Simulation summary

Sc2Ga3AlN6 (space group C2/m) | DFT-PBEsol | transverse speed of sound in a polycrystal: 4.794 km/s | elastic Debye temperature: 739.6 K
Li4Y3LuPt4Ge4 (space group P-43m) | PET-OMAD-S (machine-learned potential) | transverse speed of sound in a polycrystal: 1.725 km/s | elastic Debye temperature: 226.5 K
WTa2Ru5 (space group Fmm2) | DFT-PBEsol | transverse speed of sound in a polycrystal: 2.151 km/s | elastic Debye temperature: 295.6 K
PtCoFe$_{4}$Ni$_{6}$ (space group #1) | MACE-MPA-0 (machine-learned potential) | transverse speed of sound in a polycrystal: 2.839 km/s | elastic Debye temperature: 415.7 K